Simulation summary

Calculations on LaMgZn2Ge2 in P-3m1 with r²SCAN yield a reflectivity (450 nm) of 54 %, a reflectivity (550 nm) of 50 %, a reflectivity (633 nm) of 53 % and a reflectivity (650 nm) of 53 %.
With r²SCAN, we obtain for IrRuCaB2 in I-4m2 a reflectivity (450 nm) of 31 %, a reflectivity (550 nm) of 36 %, a reflectivity (633 nm) of 35 % and a reflectivity (650 nm) of 34 %.
Calculations on Ru3NbY2 in Cmmm with r²SCAN yield a reflectivity (450 nm) of 50 %, a reflectivity (550 nm) of 52 %, a reflectivity (633 nm) of 53 % and a reflectivity (650 nm) of 54 %.
With r²SCAN, we obtain for InZrAg2 in P4mm a reflectivity (450 nm) of 49 %, a reflectivity (550 nm) of 43 %, a reflectivity (633 nm) of 45 % and a reflectivity (650 nm) of 47 %.
With r²SCAN, we obtain for L12 Pt3V a reflectivity (450 nm) of 69 %, a reflectivity (550 nm) of 61 %, a reflectivity (633 nm) of 60 % and a reflectivity (650 nm) of 60 %.
With r²SCAN, we obtain for MnYSi in P4/nmm a reflectivity (450 nm) of 46 %, a reflectivity (550 nm) of 47 %, a reflectivity (633 nm) of 51 % and a reflectivity (650 nm) of 50 %.
Calculations on MnMgGe in P4/nmm with r²SCAN yield a reflectivity (450 nm) of 47 %, a reflectivity (550 nm) of 51 %, a reflectivity (633 nm) of 48 % and a reflectivity (650 nm) of 48 %.
With r²SCAN, we obtain for La2IrZn in P21/m a reflectivity (450 nm) of 44 %, a reflectivity (550 nm) of 46 %, a reflectivity (633 nm) of 54 % and a reflectivity (650 nm) of 55 %.
With r²SCAN, we obtain for Ag2CuY in Cmcm a reflectivity (450 nm) of 49 %, a reflectivity (550 nm) of 52 %, a reflectivity (633 nm) of 60 % and a reflectivity (650 nm) of 61 %.
Calculations on In3AgLa3Ge2 in P-62m with r²SCAN yield a reflectivity (450 nm) of 57 %, a reflectivity (550 nm) of 55 %, a reflectivity (633 nm) of 56 % and a reflectivity (650 nm) of 56 %.
With r²SCAN, we obtain for Sr4Ta3O10 in I4/mmm a reflectivity (450 nm) of 1 %, a reflectivity (550 nm) of 15 %, a reflectivity (633 nm) of 60 % and a reflectivity (650 nm) of 61 %.
With r²SCAN, we obtain for Ni7Ge in Fm-3m a reflectivity (450 nm) of 61 %, a reflectivity (550 nm) of 62 %, a reflectivity (633 nm) of 63 % and a reflectivity (650 nm) of 64 %.
Calculations on Al5Fe4W in P4/mmm with r²SCAN yield a reflectivity (450 nm) of 50 %, a reflectivity (550 nm) of 54 %, a reflectivity (633 nm) of 56 % and a reflectivity (650 nm) of 56 %.
Calculations on Cu2YB2C in I4/mmm with r²SCAN yield a reflectivity (450 nm) of 38 %, a reflectivity (550 nm) of 39 %, a reflectivity (633 nm) of 43 % and a reflectivity (650 nm) of 43 %.
With r²SCAN, we obtain for PdRh3Sb2 in Pmc2_1 a reflectivity (450 nm) of 48 %, a reflectivity (550 nm) of 52 %, a reflectivity (633 nm) of 55 % and a reflectivity (650 nm) of 56 %.
With r²SCAN, we obtain for OsO2 in P4_2/mnm a reflectivity (450 nm) of 10 %, a reflectivity (550 nm) of 72 %, a reflectivity (633 nm) of 77 % and a reflectivity (650 nm) of 77 %.